Computed values

At the HSE06 level, a $\mathrm{Li_{i}}$ center in monoclinic hafnium oxide (P2$_1$/c) (energetically preferred configuration in each charge state) (remark: not checked against measurements) shows a minimum eigenvalue of the elastic dipole tensor P(q = +1), electron chemical potential at the VBM (positive for a defect that expands the host) of -2.2 eV, a middle of the three eigenvalues of the elastic dipole P, charge state q = +1, Fermi level pinned at the VBM, P > 0 for expansion of 2.9 eV and a maximum eigenvalue of the elastic dipole tensor P$_{ij}$ for q = +1 and E$_F$ = E$_{VBM}$ (positive = expansive) of 8.3 eV.